First-principles data

Task: estimate the r²SCAN result for TiWC₂ (R3̄m).
Answer: electronic DOS in a window of about ±0.4 eV centered on the Fermi energy 0.316 states/eV per atom

Q: What does r²SCAN give for a neutral V(Mo) center (site 2 of 2) in ordered W₀.₂₅Mo₀.₇₅N (P3̄m1) (32 atoms per supercell)?
A: The electronic DOS in a window of about ±0.4 eV centered on the Fermi energy is 0.375 states/eV per atom.

Task: estimate the GGA-PBE result for the (001) face of IrTe₂ (iridium ditelluride) (Pa3̄) (t_film = 6.5 Å).
Answer: E_surf 0.48 J m⁻²

Task: estimate the GGA-PBE result for zinc-blende SiGe (F-43m).
Answer: G_Hill 56.87 GPa, isotropic Young's modulus in the Voigt–Reuss–Hill (VRH) scheme 135.9 GPa, mixing enthalpy (reference states: Ge and Si, both in space group Fd3̄m) 27.58 meV atom⁻¹, VRH Poisson's ratio 0.194, speed of sound (longitudinal, polycrystalline) 6.290 km s⁻¹ and transverse sound velocity v_t of the polycrystalline aggregate 3.874 km s⁻¹

Q: What does SCAN give for a neutral O interstitial in MnB2 (P6/mmm) (24-atom cell)?
A: The electronic DOS in a window of about ±0.4 eV centered on the Fermi energy is 0.250 states/eV per atom, the DOS spin polarization near E_F is -1.37 %, the total spin magnetic moment of the cell is 0.299 Bohr magnetons and the largest on-site spin moment is 3.042 Bohr magnetons.

Task: estimate the GGA-PBEsol result for the ordered Hf₀.₅Ti₀.₅GeSi (100) surface (C2) (t_film = 4.3 Å).
Answer: electronic DOS in a window of about ±0.2 eV centered on the Fermi energy 0.663 states/eV per atom

Q: What does LDA give for the rock salt lead(II) selenide (110) surface (Fm3̄m) (t_film = 8.8 Å) (remark: doubtful: it includes the strain energy of another functional's geometry)?
A: The E_surf is 0.44 J m⁻².

Task: estimate the r²SCAN result for the In₄NP₃ (112̄0) surface (R3m) (t_film = 10.2 Å) (remark: doubtful: it includes the strain energy of another functional's geometry).
Answer: E_surf 0.55 J m⁻²

Task: estimate the LDA result for a neutral Ti(Sn) center in TiSnS₃Se (P3m1) (+1.6% biaxial (0001) strain, 24-atom supercell, elemental reference states) (remark: doubtful: it includes the strain energy of another functional's geometry).
Answer: defect formation energy -2.32 eV

Q: What does PBE+D3 give for ordered Mg₂AsBr₀.₂₅Cl₀.₇₅ (R3̄m)?
A: The E_form is -1.04 eV/atom.

Task: estimate the PET-OMAD-S (machine-learned potential) result for LaAgSb₂ (P4/nmm).
Answer: E_form -0.74 eV/atom

Q: What does LDA give for an ultrathin sheet of Sb₂Se₃ (antimony triselenide) (Pnma) (1L)?
A: The EA is 4.60 eV.
In the lab, Sb2Se3 (Pnma) shows an electron affinity of 4.15 eV.

Task: estimate the LDA result for a neutral V(Na) center in Na₂MnCoAs₂ (P4̄m2) (24 atoms per supercell) (remark: doubtful).
Answer: electronic DOS in a window of about ±0.4 eV centered on the Fermi energy 0.512 states/eV per atom, DOS spin polarization near E_F 11.82 %, total spin magnetic moment of the cell 5.933 Bohr magnetons and largest on-site spin moment 2.886 Bohr magnetons

Q: What does LDA give for the Co₂ZrSi₂ (100) surface (I4/mmm) (t_film = 3.7 Å)?
A: The electronic DOS in a window of about ±0.2 eV centered on the Fermi energy is 0.929 states/eV per atom.

Q: What does SCAN give for a neutral Geᵢ center in germanium-I (pure-element reservoirs, 32-atom supercell) (remark: doubtful: it includes the strain energy of another functional's geometry)?
A: The defect formation energy is 3.36 eV.

Q: What does r²SCAN+D3(BJ) give for Se substituting for S (next to 3 Mo) in TiMoS4 (P-6m2) (1 in 16)?
A: The electronic DOS in a window of about ±0.4 eV centered on the Fermi energy is 0.184 states/eV per atom.

Task: estimate the SevenNet-0 (machine-learned potential) result for MgZnF4 (Cmmm).
Answer: bulk modulus B 93 GPa

Q: What does r²SCAN give for B substituting for Al (site 4 of 5) in InAl5N6 (Cm) (1 in 10) (remark: doubtful: it includes the strain energy of another functional's geometry)?
A: The substitution energy E_sub is 3.37 eV.

Task: estimate the GGA-PBEsol result for TaP₄ (P4/mmm).
Answer: cell volume per atom 16.3 Å³ per atom

Task: estimate the GGA-PBEsol result for the ordered Hf₀.₅Zr₀.₅O₂ (100) surface (Pmmn) (t_film = 3.6 Å).
Answer: EA 2.47 eV

Task: estimate the PET-OMat-S+D3(BJ) (machine-learned potential) result for Al substituting for Hg (site 3 of 3) in HgZnS2 (P3m1) (1 in 9).
Answer: substitution energy E_sub -2.34 eV

Q: What does rev-vdW-DF2 give for a Cl(Se) center in ordered MoSe₀.₅Te₁.₅ (P6̄m2) (1 of 6 replaced)?
A: The unit-cell parameter a is 3.474 angstrom, the c-axis length is 27.54 angstrom, the average distance from the dopant site to its 3 nearest neighbors is 2.559 angstrom and the per-atom volume change ΔV/V_0 is -0.376 %.

Task: estimate the r²SCAN+SOC result for a (100) thin film of NbMo₅ (approx. thickness: 8 Å, orientation: {111} (parent cubic basis), substitution: Ta for outermost Mo).
Answer: electronic DOS in a window of about ±0.2 eV centered on the Fermi energy 0.893 states/eV per atom

Q: What does PW91 give for the (100) surface of Pb3S2Se (C2/m) (12.9 Å film)?
A: The EA is 3.64 eV.

Q: What does LDA give for an ultrathin sheet of GaAlO₃ (R3m) (1L) (remark: doubtful)?
A: The valence band maximum below the vacuum level is 8.73 eV.

Q: What does r²SCAN give for Mn₂V₂O₇ (manganese pyrovanadate) (C2/m)?
A: The Debye characteristic temperature from elastic data is 453.6 K.

Task: estimate the rev-vdW-DF2 result for GeCO4 (Cc).
Answer: CBM effective mass 0.81 m_0

Q: What does GGA-PBE give for the (010) surface of TaVH (Fdd2) (6.8 Å film)?
A: The work function φ is 4.42 eV.

Q: What does GGA-PBEsol give for dhcp Pd (P63/mmc)?
A: The unit-cell parameter a is 2.734 angstrom, the c-axis length is 9.022 angstrom, the density is 12.11 g/cm3, the ⟨d_NN⟩ is 2.734 angstrom and the shortest interatomic distance is 2.734 angstrom.
Experiment gives Pd (fcc, Fm-3m) a density of 12.01 g/cm³ (298 K).

Task: estimate the GGA-PBEsol result for the (100) surface of Al5P4As (Imm2) (7.8 Å film).
Answer: EA 4.42 eV

Q: What does r²SCAN+rVV10 give for W4TeS3Se4 (Pm)?
A: The computed bandgap energy is 1.03 eV.

Q: What does LDA give for HfSnSi₂O₈ (Immm)?
A: The CBM effective mass is 0.35 m_0.